First-principles data

Calculations on monoclinic intermetallic Li₂Ag₂Al [No. 12] with DFT-r2SCAN yield an average volume of lithium atoms by Bader partitioning of 3.6 Å^3, an average volume of silver atoms by Bader partitioning of 27.4 Å^3 and an average volume of aluminum atoms by Bader partitioning of 16.4 Å^3. Calculations on orthorhombic intermetallic Ti₂CuGa₃ [No. 69] with DFT-r2SCAN yield a real permittivity ε′ at 633 nm of 4.4 and an ε_2 at 633 nm of 15.